At the DD-PBE0 on HSE06 geometries level, the O–N complex (O_N–N_O) in N2OSi2 (No. 36) (charge -1, spin 1/2, about C1 symmetry, nucleus: Si with 1 O at 1.61 Å and 2 N at 1.75 Å, with the most spin) (remark: this charge is never the stable one; the isotropic part lacks core polarization) shows an isotropic ²⁹Si hyperfine coupling a of -962 MHz and an axial ²⁹Si hyperfine coupling b (A∥ = a + 2b) of -60.7 MHz.

According to RPBE//rev-vdW-DF2, the reaction Ti(N(CH3)2)3(Cp)* → Ti(N(CH3)2)2(Cp)* + N(CH3)2* on Si/Ti-terminated C54-TiSi2(131) (axes a < b < c) has an energy of the transition state relative to the gas-phase reactant of 1.15 eV.

At the rev-vdW-DF2 level, SiHI2 adsorbed on Si-terminated IrSi(011) (axes b < a < c) precovered with 8.9 Cl per nm² (supercell area of 1.57 nm²) (remark: this method missed its lab check on clean surfaces; an adsorbed state may be short-lived) shows a change in adsorption energy from the clean surface (positive if weaker) of 1.07 eV.

At the level of a mean-field microkinetic model on RPBE//rev-vdW-DF2 (worse than guessing on published processes), thermal ALD of CuAl2 on Al-terminated θ-CuAl2(001) from [CuI]3, then Al(CH3)3, then H2 (doses: 10 Pa for 2 s then 100 Pa for 10 s then 100 Pa for 10 s, with 5 s purges) (remark: this model missed its lab check; growth may be false or begin too cold, as the functionals may put it too far downhill; growth from the precursor alone may be false; saturation is unsure, as dense layers rebuild the surface; self-limited growth, off the film's composition, with solid C favoured) shows a net Al growth per cycle (200 °C) of 0.00 atoms/nm² and a net Cu growth per cycle (200 °C) of 2.0 atoms/nm².

At the r²SCAN+rVV10 level, the band of the bend of CH bonded to two C and Ru (mixed with the C-C stretch of CH bonded to two C and Ru; wag of CH2 bonded to two C; the highest in wavenumber of 8 such; 2 modes per cell) at the reacting site after the step Ru(chd)(CO)3 → Ru(chd)(CO)2* + CO (chd = 1,3-cyclohexadiene) on hydroxylated (101) face of α-cristobalite SiO2 with 4.9 OH nm⁻² present as single silanols (1.6 nm² surface cell) (remark: such values missed their lab check in r2SCAN+rVV10; the product may have lower forms) shows a harmonic wavenumber (intensity-weighted mean) of 1419 cm-1 and a harmonic wavenumber with D in place of H of 1292 cm-1.

At the DFT (r2SCAN) level, near-interface N_O plus H in an a-HfO2/a-In2O3 stack (at a depth of 5.5 Å in amorphous In2O3 from interface 1) (remark: one site in one model; includes a wider rearrangement of the stack; an unsure charge correction; the passivant doesn't stay bonded at the defect; not checked against measurements) shows a binding energy (positive if bound) relative to interstitial H 4.9 Å into the amorphous In2O3 (Fermi level at the VBM of amorphous In2O3) of 0.15 eV, a binding energy (positive if bound) relative to interstitial H 4.9 Å into the amorphous In2O3 (Fermi level at mid-gap of amorphous In2O3) of 0.15 eV and a binding energy (positive if bound) relative to interstitial H 4.9 Å into the amorphous In2O3 (Fermi level at the CBM of amorphous In2O3) of 0.15 eV.

According to HSE06-D3(BJ)//r²SCAN+rVV10, the etch step (*Ge)(*GeH)2GeH + Br(g) → (*Ge)(*GeH)2Ge• + HBr(g) (Br• taking H) on hydrogen-terminated germanium (110) with one Ge-H bond per top-layer atom (cell area 1.36 nm²) (remark: this method missed its lab check on barriers; a barrierless path may exist; a higher saddle may lie on the way; a lower path may exist; its electronic state is in doubt; other bonds change too; semilocal DFT tends to lower or remove radicals' barriers; the etchant has already bound at the start; the saddle may be that of another motion) has an activation barrier (from the start of the path) of 0.73 eV and an overall barrier (largest rise from any state to a later one, desorption included) of 0.73 eV.

According to rev-vdW-DF2, the reaction MoO2(acac)2* → MoO2(acac)* + acac* on Mo(110) precovered with 11.4 Si per nm² (1.75 nm² cell, acac: acetylacetonate) (remark: this method missed its lab check on clean surfaces' barriers; the barrier may be too high, as the path starts above the reactants' lowest state; DFT didn't follow the whole path) has an activation barrier from the adsorbed reactant of 0.99 eV and an energy of the transition state relative to the gas-phase reactant of -2.15 eV.

At the r²SCAN+rVV10 level, Mg-Hf co-doped h-BN-like GaN (16.7% Mg, 16.7% Hf of cation sites), constrained to be planar (on a wurtzite-phase (0001) template at +2% epitaxial strain, single quasirandom Ga32Mg8Hf8N48 supercell) (remark: not checked against measurements) shows a lattice constant a of 3.344 Å and a lattice constant c of 4.727 Å.

According to r²SCAN+rVV10, an α-In2Se3-type monolayer of In2O3 (in a form with sixfold metals and the middle anion centred (AbCaB), on its own relaxed lattice) (remark: not checked against measurements; the polar form has no barrier to reversal) has an energy relative to the polar form of -398.21 meV per 5-atom cell.

According to optB88-vdW//rev-vdW-DF2, the dissociation of adsorbed SiCl4 into adsorbed SiCl3 and adsorbed Cl on the Si-terminated (110) surface of Mo3Si precovered with 4.4 Cl per nm² (supercell area of 1.35 nm²) (remark: the same calculation in rev-vdW-DF2 missed its lab check on clean surfaces' barriers; DFT didn't follow the whole path; it binds differently on the clean surface; the clean surface's value is doubtful) has an energy of the transition state less that on the clean surface, both relative to the gas of -0.15 eV.

At the ωB97X-D3(BJ) level, the transition state of the gas-phase ligand exchange Ru(CH3)Cp(CO)2 + SiH3N(CH3)2 → Ru(N(CH3)2)Cp(CO)2 + SiH3CH3 (reaction path with spin multiplicity 1) shows a Si-C distance (forming bond) of 2.16 Å and a Si-C Mayer bond order (forming bond) of 0.65.